Simulation summary

gaseous Y(SiH3)3 (name: tris(silyl)yttrium) was studied in binary-encounter-Bethe (BEB) theory on G0W0 levels//ωB97X-D3(BJ) (remark: not checked against measurements), where its k_ion (Maxwellian electrons, k_BT = 2 eV) equals 1.3e-15 m³/s, its k_ion (Maxwellian electrons, k_BT = 3 eV) equals 8.4e-15 m³/s, its k_ion (Maxwellian electrons, k_BT = 5 eV) equals 4.5e-14 m³/s and its k_ion (Maxwellian electrons, k_BT = 10 eV) equals 1.9e-13 m³/s.
Within r2SCAN, Al at the (114)[1-10] Σ9 STGB of bcc W (taking the place of tungsten atoms, 4.69 solute atoms per square nanometre) is found to have a shortest aluminum-tungsten distance of 2.59 angstrom, an aluminum solute charge by Bader partitioning of 1.70 e and a solute-induced expansion normal to the boundary (relative to the clean boundary) of -0.25 angstrom.
Within r2SCAN+rVV10, Co/Ag(100), single adatom at a close-packed step is found to have a first-neighbor distance to Ag at the foot of the step of 2.58 angstrom, a q_B at the foot of the step of 0.23 e and an unsigned Hirshfeld atomic spin moment at the foot of the step of 2.13 μB.
An N atom (in C8H24N4Ta; bonded to 2 C and Ta; one of 3 alike) of the adsorbed product of the step O-H* + Ta(NMe2)5 → O-Ta(NMe2)4* + HNMe2 on surface-hydroxylated m-HfO2(-111) (2.3 OH_t and 2.3 OH_br per nm²) (θ = 0.76 nm⁻²) was studied in PBEsol ΔSCF on r2SCAN+rVV10 geometries (remark: its lab check passed, but had no case like this; the product may have lower forms), where its N 1s BE (vs. E_vac of the adsorbate-free surface, one-point calibration to experiment) equals 403.14 eV.
[Pd(C2H6NO)(H2O)2]⁺(aq) (square planar, singlet, ligand bound by 1 alcohol O and 1 amine N; ligand, in any protonation state: ethanolamine) was studied in ωB97M-V/SMD//B3LYP-D4 with no outer waters, where its Pd IAO atomic charge equals 0.92 e, its intrinsic atomic orbital charge on the ethanolamine ligand equals -0.24 e, its average IAO charge per water ligand equals 0.16 e and its intrinsic atomic orbital (IAO) charge of the most positive hydrogen equals 0.445 e.
A C atom (bonded to 3 H and Si; one of 2 alike) of intact adsorbed SiMe2(NMe2)2 on bare In0.5Ga0.5As(110) surface (θ = 0.69 nm⁻²) was studied in HSE06 ΔSCF on r2SCAN+rVV10 geometries (remark: not checked against measurements; the alloy is an ordered stand-in), where its ΔBE(C 1s) relative to C bonded to 3 H and 1 Si in Me2Si(NMe2)2(g) equals -0.15 eV.
Within RPBE on rescaled rev-vdW-DF2 geometries, subsurface interstitial N under the ferromagnetic Ni(111) surface (2.1 N/nm², most stable site at a depth of 2.15–4.3 Å) (remark: the same calculation in rev-vdW-DF2 missed its lab check on pure metals) is found to have a nitrogen absorption energy (gas reference: NH3 minus 3/2 H2, negative for exothermic uptake) of 2.03 eV and an energy referenced to nitrogen adsorbed on the surface of 1.08 eV.
Within r2SCAN-D4//ωB97X-D3(BJ), the reaction GaCl2(NiPr2)(g) + e⁻ → GaCl(NiPr2)⁻(g) + Cl(g) (remark: not checked against measurements) is found to have a thermochemical reaction threshold ΔE(0 K) of 2.12 eV.
the transition state of the gas-phase ligand exchange SiH3N(CH3)2 + TiCl4 → SiH2ClN(CH3)2 + TiHCl3 (singlet path) was studied in ωB97X-D3(BJ), where its interatomic distance R(Ti-H) of the incipient bond equals 1.84 angstrom and its Mayer bond order of the developing titanium–hydrogen bond equals 0.41.
Within HSE06 on r2SCAN geometries, an O atom (bonded to 4 Zn; 2.65 Å from the defect) at an O vacancy holding two H (charge 0; as two H on metals; the missing O was bonded to 4 Zn; nearest metals Zn at 1.9 Å, Zn at 1.9 Å, Zn at 2.3 Å, Zn at 2.4 Å and Zn at 3.1 Å) in indium zinc oxide (amorphous, 1 In per 5 Zn) (remark: such values missed their lab check; a learned potential made the glass) is found to have a ¹⁷O quadrupolar coupling constant C_Q of 2.03 MHz.
A H(i)-Fe(Ga) pair in monoclinic gallium oxide (Ga site with O coordination number 6 and average bond distance 2.00 Å, supercell moment 5 μB for charge +1, 4 μB for charge 0, metastable atomic arrangement for charge +1) was studied in HSE06, where its mass-weighted atomic displacement between the relaxed +1 and 0 charge states equals 1.84 amu^½ Å and its maximum ionic displacement between the +1 and 0 charge states equals 0.45 angstrom.
A C atom (in CH3Al; bonded to 3 H and Al) of the adsorbed product of the step AlMe2* → AlMe* + Me* (earlier: AlMe3 monomer dissociates at its bond to Me) on clean (100) surface of germanium with p(2×2) ordering of buckled dimers (θ = 0.78 nm⁻²) was studied in PBEsol ΔSCF on r2SCAN+rVV10 geometries (remark: its lab check passed, but had no case like this; the product may have lower forms), where its C 1s BE (vs. E_vac of the adsorbate-free surface, one-point calibration to experiment) equals 288.26 eV.